* trigonal CaMg5As4 (P-3m1), aluminum substitutional on magnesium (Al_Mg) (site 1 of 3), 1/35 substitution: r²SCAN a-axis lattice constant 4.307 Å, lattice parameter c 13.83 Å, mean dopant–neighbour distance over the 6 closest atoms 2.926 Å, relative change in mean atomic volume -0.060 %
* Ta3WS7Se (Cm), Cl substituting for S (site 2 of 7), 1 in 21: r2SCAN+D3(BJ) a-axis lattice constant 5.710 Å, length of lattice vector b 3.297 Å, lattice parameter c 24.68 Å, mean dopant–neighbour distance over the 3 closest atoms 2.538 Å, relative change in mean atomic volume 0.024 %